First-principles data

formula	symmetry	system	experiment	method	remark	result
Co3Pt3Cu	No. 8	sheared by +2.25% between the [001] and [010] axes	-	r²SCAN	-	average DOS within approximately ±0.2 eV of the Fermi level 0.720 states/eV per atom; spin polarization near the Fermi level -59.38 %; maximum spin magnetic moment on a single atom 2.085 Bohr magnetons
FeTe	No. 194	-	FeTe (P4/nmm): ordered moment = 2.3 μB (for Fe, approximate)	PBEsol	-	average DOS within approximately ±0.2 eV of the Fermi level 0.847 states/eV per atom; average electron speed at the Fermi level 3.476 10⁵ m/s; spin polarization near the Fermi level -5.77 %; maximum spin magnetic moment on a single atom 1.455 Bohr magnetons
In2GeO	I-42d	-	-	HSE06	doubtful: the average over energy may be far from the value at the Fermi level itself, and can even change the other way	average DOS within approximately ±0.2 eV of the Fermi level 0.073 states/eV per atom
Cu5Zn4Sn	No. 123	-	-	r²SCAN	-	average DOS within approximately ±0.2 eV of the Fermi level 0.262 states/eV per atom